Computed values

compound & space group & theory & formation energy [eV/atom] \\
\hline
Mg2Ge2AsP3 & C2 & HSE06 & -0.4 \\
NaMgP & P4/nmm & r2SCAN+rVV10 & -0.8 \\